triclinic AsF10HPb2 in No. 2 by r2SCAN+rVV10 → n(Pb 6s) per atom summed over filled states 1.9, mean energy of the filled lead 6s states measured from the valence band edge -3.91 eV, n(Pb 6p) per atom summed over filled states 0.7, mean energy of the filled lead 6p states measured from the valence band edge -2.91 eV, n(As 4s) per atom summed over filled states 0.6, mean energy of the filled arsenic 4s states measured from the valence band edge -10.14 eV
monoclinic BaBr6Zr in No. 12 by r2SCAN+rVV10 → electric field gradient (EFG) Vzz at barium nuclei -8.56 ×10²¹ V/m², Ba quadrupolar asymmetry parameter ηQ 0.29, size of the Ba NMR quadrupolar coupling CQ 48.9 MHz, highest pure quadrupole resonance frequency of barium 24.8 MHz, electric field gradient (EFG) Vzz at zirconium nuclei 0.36 ×10²¹ V/m², Zr quadrupolar asymmetry parameter ηQ 0.75
hexagonal CoGa3Ge2La3 in No. 189 by r2SCAN → size of the Co NMR quadrupolar coupling CQ 49.1 MHz, highest pure quadrupole resonance frequency of cobalt 10.5 MHz, electric field gradient (EFG) Vzz at gallium nuclei -8.66 ×10²¹ V/m², Ga quadrupolar asymmetry parameter ηQ 0.13, size of the Ga NMR quadrupolar coupling CQ 35.8 MHz, highest pure quadrupole resonance frequency of gallium 18.0 MHz
hexagonal Al3Ge2KO9 in No. 194 by r2SCAN shifted to the HSE06 gap → static index of refraction (electronic only) 1.64, optical permittivity ε_opt 2.68, RI at 589 nm 1.65, optical anisotropy Δn in the long-wavelength limit 0.002, birefringence (λ = 589 nm) 0.004, Abbe's number 59
Na9CeSi4S12 in C2 by r2SCAN shifted to the HSE06 gap → refractive index at 589 nm normal to the bc plane 1.91, refractive index along the c axis at 589 nm 1.98, index of refraction along b at a wavelength of 589 nm 1.98
Ca2Au3Ga4Sb in P-4m2 by r2SCAN → ⟨q_Bader⟩(Ca) 1.45 e, ⟨q_Bader⟩(Au) -1.21 e, ⟨q_Bader⟩(Ga) 0.24 e, ⟨q_Bader⟩(Sb) -0.23 e
triclinic Lu3NbO7 in No. 2 by r2SCAN → n(O 2p) per atom summed over filled states 4.9, mean energy of the filled oxygen 2p states measured from the valence band edge -2.42 eV
orthorhombic CoNi2Se4 in No. 74 by r2SCAN → enthalpy of formation -0.38 eV per atom
Ca2Pd4AgSn3 in P-4m2 by r2SCAN → reflectance at 450 nm 46 %, reflectance at 550 nm 61 %, reflectance at 633 nm 69 %, reflectance at 650 nm 70 %
Tl3Mg2Br7 in Cmmm by r2SCAN+rVV10 → Mg–Br nearest-neighbor distance 2.56 Å, Tl–Br nearest-neighbor distance 3.47 Å
monoclinic NaO4SrV in No. 14 by r2SCAN → size of the Sr NMR quadrupolar coupling CQ 30.2 MHz, highest pure quadrupole resonance frequency of strontium 4.87 MHz, electric field gradient (EFG) Vzz at vanadium nuclei -1.94 ×10²¹ V/m², V quadrupolar asymmetry parameter ηQ 0.23, size of the V NMR quadrupolar coupling CQ 2.44 MHz, highest pure quadrupole resonance frequency of vanadium 0.519 MHz
Ag2Ga2Bi in I4/mmm by r2SCAN → Ag–Ga nearest-neighbor distance 2.72 Å, Ag–Bi nearest-neighbor distance 3.15 Å
Rb2NaBiCl6 in P21/c by r2SCAN+rVV10 → Bader volume averaged over Rb sites 28.4 Å³, Bader volume averaged over Na sites 8.9 Å³, Bader volume averaged over Bi sites 19.8 Å³, Bader volume averaged over Cl sites 35.0 Å³
monoclinic CCa2Co2Sn2 in No. 12 by r2SCAN → Co-projected spin moment magnitude from a calculation with spin-orbit coupling 0.68 Bohr magnetons
Ag2Nb2(P2O7)3 in P63/m by r2SCAN+SOC → spin splitting of the valence band 0.00 meV, valence-band spin-splitting strength αv 0.00 eV Å, conduction-band spin splitting 0.00 meV, spin-splitting coefficient α for conduction electrons 0.00 eV Å
orthorhombic B2CrNi5O10 in No. 26 by HSE06 → calculated minimum direct band gap 1.26 eV
tetragonal As2NbSi2Ti in No. 99 by r2SCAN → V/N 15.9 Å3/atom
monoclinic C9H14O5 in No. 4 by HSE06 → calculated minimum direct band gap 5.89 eV, calculated band gap including spin-orbit coupling 5.86 eV
Ba6RhAs2Cl3 in C2/m by r2SCAN+rVV10 → hull distance 0.0 meV atom⁻¹, cohesive energy Ec 4.22 eV per atom, crystallographic density Dx 4.72 g/cm3
orthorhombic Ga9Pd2Y3 in No. 71 by r2SCAN → ρ × λ (worst axis) 45.9 ×10⁻¹⁶ Ω m²
monoclinic NaO5TeV in No. 14 by r2SCAN → calculated band-gap energy 3.31 eV
orthorhombic Cu2KSe4Ta in No. 40 by r2SCAN+rVV10 → mean energy of the filled selenium 4p states measured from the valence band edge -2.99 eV
τ7-Al3Fe2Si3 by r2SCAN → ε2 at 3 eV excluding the intraband (Drude) term 20, ε2 at 5 eV excluding the intraband (Drude) term 21
triclinic F11Li6OV2 in No. 1 by r2SCAN+U → spontaneous magnetization 0.18 T